Simulation summary

Calculations on carbon tetrabromide (CBr4) (I-42m) (pressure: 2 GPa) with HISS+SOC yield a computed band gap of 4.3 eV. Calculations on TiSnBa2O6 (P4/mmm) (initialized in orthorhombic Pmm2) with HSEsol yield a computed band gap of 3.9 eV. Calculations on Al6Zr (Fm-3m) with HSE06 hybrid DFT yield a computed band gap of 0.0 eV. With HISS, we obtain for Al4GaN2As3 (I-4m2) (pressure: 6 GPa) a computed band gap of 0.4 eV. Calculations on In3ZnMg2Sr2Si4 (Cm) with HSE06 hybrid DFT yield a computed band gap of 0.0 eV. With DFT (PBEsol), we obtain for NiRbCsC2 (P-6m2) a computed band gap of 0.7 eV. Calculations on CaB2S4 (I4/m) with RS-DDH yield a computed band gap of 4.3 eV. Calculations on Fe2WCSn (P4/mmm) (on the lattice of Fe2CrCSn) with HSE06 hybrid DFT yield a computed band gap of 0.0 eV.